[PBEsol] CoRu in P4/mmm, (110) surface, 10.8 Å film: E_vac − E_F = 5.0 eV
[PBE] CdAl₂HfO₆ in P3̄m1, (112̄0) facet, 6.8 Å slab: E_vac − E_VBM = 5.5 eV